Calculated properties

With vdW-DF-cx, we obtain for ordered Ti0.25Zr0.5Hf0.25Si (Pmm2) (remark: doubtful: it includes the strain energy of another functional's geometry) a formation energy of -0.57 eV atom⁻¹.